crystal & method & remark & result \\
\hline
Zr diffusion along the (11$\bar{2}$1)[1$\bar{1}$00] symmetric tilt grain boundary in hcp Ru & GGA-PBEsol & the same calculation in r2SCAN missed its lab check & activation energy including any defect formation (along [1-100]) 3.41 eV; activation energy including any defect formation (along [11-2-6]) 3.41 eV; activation energy in the easiest direction minus the bulk's -1.61 eV; activation energy in the easiest direction minus the bulk's, plus the segregation energy -2.17 eV \\
Mn diffusion along the Σ11 (332)[1-10] symmetric tilt grain boundary in fcc Cu & GGA-PBEsol & the same calculation in r2SCAN missed its lab check & activation energy including any defect formation (along [1-10]) 1.35 eV; activation energy including any defect formation (along [11-3]) 1.84 eV \\
Ru diffusion along the Σ5(310)[001] STGB in fcc Rh & GGA-PBEsol & the same calculation in r2SCAN missed its lab check; may depend on the cell's width & activation energy including any defect formation (along [1-30]) 1.70 eV \\